interstitial O atom in the vicinity of the a-HfO₂/a-InGaZn₄O₇ interface, 0.5 Å from interface 1 in a-InGaZn₄O₇, bonded to 2 O for q = +2 and to 2 Hf + 1 Zn for q = -2 by HSE (remark: one site in one model; a metastable level; includes a wider rearrangement of the stack; the defect moves or rebonds away from this site; this method missed its lab check; includes rebonding) → ε_vert(-1→-2) − E_VBM(a-InGaZn₄O₇) 3.25 eV, structural relaxation energy after vertical charging, q = -1 to q = -2 1.55 eV, ε_vert(-2→-1) − E_VBM(a-InGaZn₄O₇) 0.46 eV, structural relaxation energy after vertical charging, q = -2 to q = -1 1.25 eV, 1D configuration coordinate offset ΔQ, charge states -1/-2 7.2 amu^½ Å
cubic Al [Fm3̄m], Be impurity by optB86b-vdW on r²SCAN geometries (remark: the same calculation in r2SCAN missed its lab check on differences between solutes) → equilibrium vacancy-mechanism diffusion activation energy Q, measured from its lowest-energy site 0.99 eV
hydroxylated monoclinic HfO2(-111), with 2.3 terminal OH and 2.3 bridging OH per nm², N atom (in C9H16HfN2; bonded to 2 C and Hf, and to Hf of the surface; N-C 1.38 to 1.47 Å, N-Hf 2.30 Å, N-surface Hf 2.37 Å) of the adsorbed product of the step O-Hf(C5H5)(NMe2)2* + O → O-Hf(C5H5)(NMe2)(NMeCH2)* + OH (earlier: HfCp(NMe2)3 binds at O-H and loses NMe2 as HNMe2), coverage 0.76 per nm² by r²SCAN ΔSCF on r²SCAN+rVV10 geometries (remark: not checked against measurements; the product may have lower forms) → N 1s CLS referenced to N bonded to 2 C and Hf in free CpHf(NMe2)3, average of 3 like atoms 0.67 eV, initial-state effect on the N 1s CLBE shift, referenced to N bonded to 2 C and Hf in HfCp(NMe2)3 vapor, mean over 3 such atoms 1.84 eV, relaxation contribution to the N 1s BE shift relative to N bonded to 2 C and Hf in the free HfCp(NMe2)3 molecule, a mean over 3 such atoms -1.17 eV
the reaction Si2Cl6* → SiCl2SiCl3* + Cl* on Co/Si-terminated CoSi(100) precovered with 2.6 CH2CHCH2 per nm², 1.17 nm² cell by rev-vdW-DF2 (remark: this method missed its lab check on clean surfaces' barriers; it may split as it lands) → activation barrier relative to the adsorbed reactant 0.26 eV
bare Ru(0001) slab, F atom (bonded to Ti) of intact adsorbed TiF4, adsorbate coverage of 0.99 per nm² by r²SCAN ΔSCF on r²SCAN+rVV10 geometries (remark: not checked against measurements) → F 1s binding energy shift relative to F bonded to Ti in gas-phase TiF₄ (work function of the adsorbate-free surface added) -3.91 eV, F 1s BE shift, initial-state part (adsorbate-free surface WF added, reference: F bonded to Ti in gas-phase TiF₄) -1.30 eV, electronic relaxation part of the work-function-corrected fluorine 1s XPS shift vs. F attached to Ti in TiF₄ vapour (Φ of the adsorbate-free surface added) -2.61 eV
monolayer of In₂Se₂Te adopting the α-In₂Se₃ structure, layer sequence Te–In–Se–In–Se from top to bottom, polarization-flipped form with the fourfold metal on top, at the lattice of the polar form with the fourfold metal at the bottom by PBEsol with spin-orbit coupling (remark: not checked against measurements) → theoretical bandgap 1.2 eV
α-cristobalite SiO2(101) with 4.9 single silanols per nm², reaction O-SiHCl2* + H2O2 → O-SiHCl(OOH)* + HCl (co-reactant's ligand exchange; following O-H* + SiHCl3 → O-SiHCl2* + HCl; the grafted Si is bonded to one O of the surface), 1.63 nm² cell by r²SCAN+rVV10 → vacuum-aligned highest occupied eigenvalue of the slab in the final state without any gas-phase product -7.50 eV, E_LUMO of the reacted slab vs. vacuum (any gas-phase product removed) -1.88 eV, change in outward dipole moment per cell from the pre-reaction to the post-reaction surface (any gaseous product removed) -0.19 e Å
Ru(EtCp)2 adsorbed on GaN(0001), with NH2 on three in four of the top Ga atoms and NH3 on the rest, coverage 0.95 per nm², intact by ωB97M-V//r²SCAN+rVV10 (remark: not checked against measurements; the slab has an unscreened polarization field) → E_ads (negative for stable adsorption) -0.85 eV
A-type La₂O₃, Sb replacing La, overall spin moment 1 μB when the defect charge is -1, 0 μB when it is -2, metastable arrangement when it is -1 by r²SCAN (remark: one charge is never the lowest (negative U); such energies were too low in their lab check) → photon energy of vertical emission on electron capture at charge -1, if radiative 0.19 eV, E_opt (vertical), electron photoionization to the conduction band from charge -2 2.57 eV
B segregant at the Ti-terminated Cu(111)/TiN(111) coincidence interface, 0.66 nm² of interface per solute atom, surface cell ratio 4:3, relative rotation 30°, residual TiN strain -2.4% / -2.4% by GGA-PBEsol (remark: the same calculation in r2SCAN missed its lab check; an idealized interface, with no sites tried inside the TiN; the conductor would break within itself first) → free-surface minus interface segregation energy per solute atom (Rice-Wang, negative = embrittling), with the solute on the TiN fracture surface 0.49 eV
amorphous multicomponent oxide with In, Ga and Zn cations in a mole ratio of 1:4:1, O atom (bonded to 3 Ga at 1.85 to 1.91 Å), quenched, defect-free, sample ID 8 by r²SCAN with semicore states (remark: such values missed their lab check; a learned potential made the glass) → oxygen-17 quadrupolar coupling C_Q 4.73 MHz
CH₂CH(a) → CH₂C(a) + H(a) on Ti₅Si₃(0001)-Si/Ti by rev-vdW-DF2 (remark: this method missed its lab check; the program warned about an electronic state) → activation barrier relative to the adsorbed reactant 0.82 eV
nitrogen-containing Σ = 7 (321)[1̄11] symmetrical tilt boundary in body-centred cubic W, interstitial dopant, areal concentration 5.32×10¹⁸ m⁻² by PBEsol + SOC + Landauer transport (remark: the same calculation in r2SCAN missed its lab check on pure metals' clean boundaries; may not be converged) → additional specific resistance due to the solute 0.48 fΩ m², AR 1.76 fΩ m², mean electron reflectance 57.8 %, Landauer G/A 0.3274 ×10¹⁵ S/m²
hydroxylated α-Al2O3(0001), with 15.3 bridging OH per nm², reaction O-H* + Cu(dmap)2 → O-Cu(dmap)* + Hdmap (first ligand exchange; dmap = 1-dimethylamino-2-propoxo), 1.37 nm² cell by r²SCAN+rVV10 → change in activation energy on including ZPE, with the adsorbed state as the initial state -0.10 eV, ΔE_ZPE of the TS with respect to the separated reactants -0.11 eV, ΔE_ZPE of adsorption, prior to reaction -0.01 eV, ZPE(separated products) − ZPE(separated reactants) 0.00 eV
orthorhombic HfSi₂ [Cmcm], free-standing [001] nanowire (d = 0.41 nm), modeled as a periodic HfSi₂ cell of 3 atoms by r²SCAN → bond deficit of the ideal cut normalised to the bulk bond count (r_cut = 3.23 Å) 62 %, fraction of atoms with CN < CN_bulk in the ideal bulk-truncated structure 100 %
In-Ga-O in the amorphous phase (In:Ga at. ratio 2:1), Ga atom (bonded to 4 O; 3.88 Å from the defect) at interstitial H (charge -1; as H on metal; nearest metals Ga at 1.6 Å, In at 2.3 Å, In at 2.9 Å, In at 3.5 Å and In at 3.6 Å) by r²SCAN (remark: such values missed their lab check; a learned potential made the glass; usually not the lowest form at this charge; includes a lasting rearrangement of the glass; the sign means little, as η is near 1) → gallium-71 quadrupolar coupling C_Q -32.9 MHz, quadrupole asymmetry parameter η 0.96
tetragonal MgZnSe₂ [P4̄m2], Co replacing Mg, ordered alloy by r²SCAN+rVV10 with HSE06 band edges (remark: this method missed its lab check) → q_max (stable charge states) 1 e, lowest stable charge state -1 e
AlN(0001), with NH2 on three in four of the top Al atoms and NH3 on the rest, one impact of a neutral 25 eV Ar atom, incident along the normal, aimed at a point 0.1 Å from the highest Al atom, on a line that passes 0.75 Å from H 0.6 Å above the top and 0.90 Å from H 0.5 Å above the top, slab at 0 K, at the moment of the greatest force on the projectile by r²SCAN molecular dynamics (remark: the total energy wasn't well conserved; one trajectory, not a mean) → Ek(projectile) 12.49 eV
h-BN, complex formed by O replacing N and Si replacing B, at the measured lattice, charge -1, spin 1/2, about C1 symmetry, nucleus: B with 3 N at 1.43 to 1.46 Å, 2.98 Å from the atom with the most spin by HSE (remark: this charge is never the stable one) → ¹¹B nuclear quadrupole coupling eQV_zz/h 3.62 MHz, η 0.19, spin density integrated over the atom's Voronoi cell 0.048 electrons, s contribution to the site's PAW-sphere spin magnetisation 0.001 electrons, p-orbital spin population in the atom's PAW sphere 0.009 electrons
bixbyite-phase Y₂O₃(111) after hydroxylation, with 3.1 OH/nm² in bridging positions, surface Y atom (bonded to 5 O, and to S of the adsorbate; 1.5 Å below the adsorbate-free surface's top heavy atom) beside reacted EtSH (split into C2H5S (on Y) and H (on O)), adsorbate coverage of 0.52 per nm² by PBEsol ΔSCF on r²SCAN+rVV10 geometries (remark: its lab check passed, but had no case like this; other products may be lower; less sure for a transition metal in a compound) → EB(Y 3d5/2) − EB(substrate Y 3d5/2) 0.27 eV
PtF₃/Pt(111) by rev-vdW-DF2 (remark: this method missed its lab check) → adsorption energy (negative values indicate binding) -3.49 eV, formation energy E_f with respect to solid platinum and gaseous HF and H₂ 2.25 eV
initially clean asymmetric-dimer Ge(100)-p(2×2) with F added to a coverage of 9.4 × 10¹⁴ atoms/cm², recoil ejection of GeF from the surface, GeF given a 5.927 eV kick as a whole normal to and out of the surface, 2 Ge-Ge and 2 Ge-F bonds to the surface, Ge lying 1.73 Å below the top atom, 1.28 nm² lateral cell, 0 K, one MD run by r²SCAN molecular dynamics → force on GeF at 15.57 fs (positive back toward the surface) 3.02 eV/Å, force on GeF at 32.73 fs (positive back toward the surface) 2.70 eV/Å, force on GeF at 52.3 fs (positive back toward the surface) 0.88 eV/Å, force on GeF at 75.19 fs (positive back toward the surface) 0.75 eV/Å, force on GeF at 98.07 fs (positive back toward the surface) 0.82 eV/Å, force on GeF at 120.95 fs (positive back toward the surface) 0.62 eV/Å
monoclinic Ga₂O₃, W replacing Ga, charge +1, spin 1, on the Ga site with 6 O at a mean 2.00 Å, about C1 symmetry, nucleus: Ga with 4 O at 1.82 to 1.87 Å, 3.36 Å from the atom with the most spin by DD-PBE0 on HSE06 geometries → e²qQ/h for ⁶⁹Ga 19.4 MHz, spin density integrated over the atom's Voronoi cell 0.006 electrons
bilayer of α-In2Se3-type Al2Te3 (fourfold side down) in AbBcA CbBaC stacking, sites labeled bottom to top, uppercase for anions and lowercase for cations by r²SCAN+rVV10 (remark: not checked against measurements; rough, as the gap is nearly or fully closed) → total energy minus that of the AbBcA BaAcB stacking 1.65 meV per unit cell, potential step (top vacuum minus bottom vacuum) -2517.0 mV, interlayer electron transfer (bottom to top) -7.06 ×10¹² cm⁻²